Al at the Σ3 (112)[1-10] symmetric tilt grain boundary (coherent twin) in bcc Mo, 1.37 solute atoms per nm² | r2SCAN meta-GGA (remark: this method missed its lab check; the solute's site lies off the boundary plane) | segregation energy from its most stable site in bulk Mo (negative if bound) (most stable site) -0.03 eV